DFT results

adsorption structure of HCHO on unterminated cubic TaN(100), distorted, intact molecule, surface coverage 0.65 nm^-2 by vdW-DF2 (remark: the thin slab distorts; the surface is metastable, as it has a lower form) => shortest O_ads–Ta_surf bond distance 1.94 Å